Task: estimate the r2SCAN+rVV10 result for Fm-3m SrF2(111) on P63/mmc Ru(0001) (remark: this method missed its lab check).
Answer: film's static dielectric constant along the surface normal 6.40

Q: What does r2SCAN+rVV10 give for SiO₂(101) [P4₁2₁2] on a ML SnS₂ substrate, which rearranged (remark: this method missed its lab check)?
A: The film's static dielectric constant along the surface normal is 4.06.

Task: estimate the r2SCAN+rVV10 result for tetragonal LaOF(001) on a fcc Al(100) substrate (remark: this method missed its lab check).
Answer: film's static dielectric constant along the surface normal 10.7

Task: estimate the r2SCAN+rVV10 result for hexagonal BN(0001) on a cubic Fe(110) substrate (remark: this method missed its lab check).
Answer: film's static dielectric constant along the surface normal 3.26

Q: What does r2SCAN+rVV10 give for P63/mmc BN(0001) on Im-3m W(111) (remark: this method missed its lab check)?
A: The film's static dielectric constant along the surface normal is 3.25.

Q: What does r2SCAN+rVV10 give for Pca21 HfO2(110) on Pm-3m FeCo(110) (remark: this method missed its lab check)?
A: The film's static dielectric constant along the surface normal is 20.8.

Q: What does r2SCAN+rVV10 give for rock-salt MgO(100) on a hexagonal Ti(101̄0) substrate (remark: this method missed its lab check)?
A: The film's static dielectric constant along the surface normal is 9.83.

Q: What does r2SCAN+rVV10 give for rhombohedral YOF(0001) on a ML WS₂ substrate (remark: this method missed its lab check)?
A: The film's static dielectric constant along the surface normal is 11.3.